First-principles data

compound; symmetry; system; method; result
trigonal AgPt₂Mg₆(101̄0) surface; P3̄m1, No. 164; slab thickness = 11.9 Å; HSE12; density of states within about 0.2 eV of the Fermi level 0.293 states/eV per atom
trigonal Zn₄Pd₂Pt₃(112̄0) surface; P3̄m1, No. 164; slab thickness = 4.3 Å; r²SCAN+D3(BJ)-ATM; density of states within about 0.2 eV of the Fermi level 0.387 states/eV per atom
BaNi2SnSb; P4/nmm; (100) surface, 6.8 Å film; r²SCAN+rVV10; density of states within about 0.2 eV of the Fermi level 0.809 states/eV per atom
FePt2Ni; -; (100) film, about 9 Å thick, with Mn for the outermost Fe; PBEsol; "density of states within about 0.2 eV of the Fermi level 0.997 states/eV per atom; spin polarisation near the Fermi level -28.23 %; largest spin moment on one atom 3.974 μB"